Task: estimate the r2SCAN result for TlNi2Pd (P4/mmm).
Answer: calculated Eg 0.00 eV

Task: estimate the PBEsol result for Cr5Ta (P6/mmm).
Answer: bulk modulus 246 GPa

Task: estimate the r2SCAN result for Al2Pt3Sc (P4/mmm).
Answer: calculated Eg 0.00 eV

Q: What does r2SCAN give for CuLa2LiO2Se2 (P-4m2)?
A: The E_form is -2.47 eV atom⁻¹.

Task: estimate the LDA result for CsHSe (P21/m) (remark: without LO-TO splitting).
Answer: highest Γ-point phonon frequency 2244 cm-1

Task: estimate the WC result for CoV (Cmmm).
Answer: total magnetic moment per atom 0.12 μB/atom

Task: estimate the HSE06 result for Lu2CaO4 (Fd-3m).
Answer: calculated Eg 5.45 eV

Task: estimate the PBEsol result for CsLiHgF6 (P312).
Answer: lowest zone-center optical phonon frequency (negative if imaginary) -116.4 cm-1

Q: What does DD-r²SCANH give for Ba4TeSeH4 (Cmmm)?
A: The calculated Eg is 3.32 eV.

Task: estimate the PBEsol result for InZnCsBr2Cl4 (C2).
Answer: me* 0.64 m₀

Q: What does PBEsol+DMFT give for PtSnTiSe6 (P3m1) (+2.4% equibiaxial strain in (0001))?
A: The calculated Eg is 0.00 eV.

Q: What does HISS give for ordered Sn0.6Si0.2Ge0.2 (R3m)?
A: The Sn3Ge2–Sn3Si2 mixing energy (R3m endmembers as reference) is 1.995 meV/atom.

Q: What does PBEsol give for NiVSi (Imma)?
A: The intrinsic resistivity at 300 K is 37.3 μΩ cm.

Task: estimate the WC result for InAgI4 (I-4) (at a pressure of 3 GPa).
Answer: mean atomic volume 33.4 A^3/atom

Task: estimate the r2SCAN result for Cs2Li2Cd2Te3Se (C2).
Answer: unit-cell edge length a 6.510 Å, length of lattice vector b 15.64 Å, unit-cell edge length c 6.512 Å, ρ_calc 4.840 g/cm^3, nearest-neighbor distance averaged over all atoms 2.977 Å and ∠(a, c) of the conventional cell 90.42 degrees

Q: What does r2SCAN give for ordered Sn0.5Si0.5O2 (I-4) (at a pressure of 5 GPa)?
A: The mean atomic volume is 13.8 A^3/atom.